Calculated properties

AlKSi [P-3m1] by r²SCAN -> bulk modulus B 15 GPa